Computed values

K2NiF4-type Ca2SiO4 (space group I4/mmm) by r²SCAN → enthalpy of formation -3.21 eV per atom; vs lab value: Ca2SiO4 (β, P21/c): formation enthalpy = -538 kcal/mol (single crystal, 298 K)